First-principles data

Calculations on monoclinic NbO<sub>8</sub>V<sub>3</sub> (Cm) with r²SCAN+U yield a volumetric mass density of 4.25 g/cm^3 and an energy relative to competing phases of 30 meV atom⁻¹. Calculations on trigonal SbTe (P-3m1) with rev-vdW-DF2 yield a volumetric mass density of 6.38 g/cm^3, an energy relative to competing phases of 1 meV atom⁻¹ and a density of states at the Fermi level of 0.02 per eV per atom. Calculations on Li2Pt3Ga (P-3m1) with DFT-r2SCAN yield a volumetric mass density of 14.10 g/cm^3, a cohesive energy of 4.57 eV/atom and a density of states at the Fermi level of 0.132 per eV per atom. With DFT-r2SCAN, we obtain for trigonal C<sub>2</sub>Hf<sub>3</sub>O (P-3m1) a volumetric mass density of 12.87 g/cm^3, an energy relative to competing phases of 70 meV atom⁻¹, a cohesive energy of 7.84 eV/atom and a density of states at the Fermi level of 0.22 per eV per atom. With r²SCANh, we obtain for SmHS (P63/mmc) a volumetric mass density of 6.28 g/cm^3 and an energy relative to competing phases of -94 meV atom⁻¹. With r²SCAN+U, we obtain for LiMgVO4 (Imma) a volumetric mass density of 3.47 g/cm^3 and an energy relative to competing phases of 7 meV atom⁻¹. Calculations on alpha-gallium sesquioxide (R-3c) with DFT-r2SCAN yield a volumetric mass density of 6.46 g/cm^3, an energy relative to competing phases of 18 meV atom⁻¹ and a cohesive energy of 4.91 eV/atom. Measurements on it find a density of 6.48 g/cm³ (α, 293 K). Measurements on Ga2O3 (β, monoclinic, C2/m) find a cohesive energy of 4.9031 eV per atom (0 K). Calculations on orthorhombic Al<sub>2</sub>BaSi<sub>2</sub> (Pnma) with r²SCAN+rVV10 yield a volumetric mass density of 3.54 g/cm^3, an energy relative to competing phases of -90 meV atom⁻¹, a cohesive energy of 4.25 eV/atom and a density of states at the Fermi level of 0.08 per eV per atom. With DFT-r2SCAN, we obtain for θ-TaN (P-6m2) a volumetric mass density of 15.03 g/cm^3, an energy relative to competing phases of 22 meV atom⁻¹, a cohesive energy of 7.71 eV/atom and a density of states at the Fermi level of 0.03 per eV per atom. In the lab, TaN (hexagonal, P-62m) shows a density of 14.36 g/cm³ (theoretical (X-ray) density) and a cohesive energy of 7.8 eV per atom (atomization enthalpy at 298 K, thermochemical cycle). With DFT-r2SCAN, we obtain for rhombohedral Ba<sub>3</sub>OSi (R-3c) a volumetric mass density of 4.91 g/cm^3, an energy relative to competing phases of -23 meV atom⁻¹ and a cohesive energy of 4.12 eV/atom. With r²SCAN+rVV10, we obtain for Bi7Te (P-3m1) a volumetric mass density of 9.35 g/cm^3, an energy relative to competing phases of 2 meV atom⁻¹, a cohesive energy of 2.60 eV/atom and a density of states at the Fermi level of 0.06 per eV per atom. With DFT-r2SCAN, we obtain for hexagonal BeIn<sub>6</sub>Te<sub>4</sub> (P6<sub>3</sub>mc) a volumetric mass density of 5.41 g/cm^3, an energy relative to competing phases of 209 meV atom⁻¹, a cohesive energy of 2.62 eV/atom and a density of states at the Fermi level of 0.08 per eV per atom.